First-principles data

An O atom (bonded to 2 In and 1 Zn; 3.14 Å from the defect) at an O vacancy holding one H (charge +1; as H on metal; the missing O was bonded to 2 Ga and 2 Zn; nearest metals Zn at 1.6 Å, Zn at 2.2 Å, Ga at 2.3 Å, Ga at 2.6 Å and Ga at 3.5 Å) in a-InGaZnO4 (cooling rate 3 K/ps) was studied in HSE06 on r2SCAN geometries (remark: such values missed their lab check; a learned potential made the glass), where its C_Q(¹⁷O) equals 5.35 MHz.
Within B2GP-PLYP-D3(BJ)//ωB97X-D3(BJ), dissociative electron attachment to gas-phase Rh(CO)(PF3) producing Rh(CO)⁻ and PF3 (remark: not checked against measurements) is found to have a thermodynamic threshold energy at 0 K of 0.05 eV.
the aqueous half-reaction [Cu(NH3)2(H2O)4]²⁺ + e⁻ ⇌ [Cu(NH3)2]⁺ + 4 H2O was studied in ωB97M-V/SMD//B3LYP-D4 with 12 explicit outer waters (remark: the method's mean absolute error on like measurements is 0.19 V), where its standard reduction potential E° versus the standard hydrogen electrode equals 0.17 V.
Within HSE06, La on the Zr site (La_Zr) in zircon (ZrSiO4) (energetically preferred configuration in each charge state) (remark: not checked against measurements) is found to have a relaxation volume ΔV_rel of the 0 charge state of 18.3 Å³.
Cleavage through a sheet of interstitial H in the (110) plane of GaAs (F-43m) (8.8 H per nm² or 2 per primitive cell of the plane, neutral cell, cut between atomic planes 2.00 Å apart, with Ga and As outermost on both sides) was studied in r2SCAN (remark: the guests' form in the crystal is probably only metastable; on a k-mesh that may miss the band edges), where its calculated band gap at a rigid opening of 2.2 Å equals 0.13 eV.
An O atom (bonded to 1 Ga and 3 Zn; to 1 Ga and 2 Zn without the defect; 2.58 Å from the defect) at an O vacancy holding two H (charge 0; as two H on metals; the missing O was bonded to 1 In, 1 Ga and 2 Zn; nearest metals In at 1.9 Å, Zn at 2.4 Å, Zn at 2.4 Å, Ga at 2.7 Å and Zn at 3.4 Å) in amorphous In-Ga-Zn oxide (In:Ga:Zn = 1:1:2) was studied in r2SCAN (remark: such values missed their lab check; a learned potential made the glass; includes a lasting rearrangement of the glass), where its C_Q(¹⁷O) equals 2.26 MHz and its electric-field-gradient (EFG) asymmetry η equals 0.41.
Within HISS, a Si vacancy with added 2 H near the interface of Si3N4 on Si(001) (depth in Si = 3.8 Å, relative to interface 1) (remark: one site in one model; the defect moves or rebonds away from this site; includes a wider rearrangement of the stack; not checked against measurements) is found to have an energy change on passivation, with atoms exchanged with H2 molecules and the Fermi level at the centre of the silicon band gap (negative if energy is released) of -1.26 eV.
The reaction SnCl2* + F* + HCl(g) → SnCl3* + HF(g) at a top Sn atom (originally bonded to 6 F) on SnF4(001) (1.65 nm² cell) was studied in HSE06-D3(BJ)//r2SCAN+rVV10 (remark: not checked against measurements; a state may be metastable), where its ligand-uptake reaction energy equals 0.31 eV.
A vacancy of In next to interstitial H in bixbyite In2O3 (Ia-3) (charge -1, spin 1/2, on the In site with 6 O at a mean 2.19 Å, about C1 symmetry, nucleus: In with 6 O at 2.06 to 2.29 Å, 2.29 Å from the atom with the most spin) was studied in r2SCAN on HSE06 geometries (remark: this charge is never the stable one), where its local spin population from Voronoi analysis equals -0.005 electrons.
Within r2SCAN+rVV10, a short-circuited CoSi2(001)/Hf0.5Zr0.5O2(001)/CoSi2(001) capacitor with a ferroelectric Pca2_1 film and Co-terminated electrodes (8 cation planes thick, ordered alloy, fluorite-type CoSi2 strained to fit the film, abrupt single-domain model, polarization counted from cubic fluorite, polarized from bottom to top, with one O vacancy in the outermost layer at the bottom interface, one per 53 Å², neutral cell, planes counted from the interface that the polarization points away from) (remark: not checked against measurements; the electrode is strained by up to 5.1%) is found to have an average Bader charge of the cations in cation plane 1 of 2.53 e, an average Bader charge of the cations in cation plane 2 of 2.66 e, an average Bader charge of the cations in cation plane 3 of 2.67 e, an average Bader charge of the cations in cation plane 4 of 2.67 e, an average Bader charge of the cations in cation plane 5 of 2.67 e and an average Bader charge of the cations in cation plane 6 of 2.67 e.
the gas-phase reaction P(NiPr2)3 → P(NHiPr)(NiPr2)2 + propene was studied in transition-state theory on PBE0-D3(BJ) (remark: not checked against measurements), where its log10 of the first-order rate coefficient at the high-pressure limit, in s⁻¹, at 200 °C equals -15.9, its log10 of the first-order rate coefficient at the high-pressure limit, in s⁻¹, at 300 °C equals -10.7 and its log10 of the first-order rate coefficient at the high-pressure limit, in s⁻¹, at 400 °C equals -7.1.
Within HISS, hydrogen interstitial near the interface between orthorhombic Hf0.5Zr0.5O2(100) and amorphous SiO2 (2.7 Å into the amorphous SiO2 from interface 2, bonded to 1 O at charge +1, bonded to 1 Si + 1 Zr at charge -1, Fermi level at the VBM of orthorhombic Hf0.5Zr0.5O2, against H2 molecules) (remark: one site in one model; its depth differs with its charge; not checked against measurements) is found to have an E_f (q = +1) of -5.13 eV and an E_f (q = -1) of 5.28 eV.